Simulation summary

crystal & symmetry & method & remark & highest Γ-point phonon frequency [cm-1] \\
\hline
Si$_{2}$GeSSe$_{5}$ & P3m1 & r2SCAN+rVV10 & without LO-TO splitting & 480 \\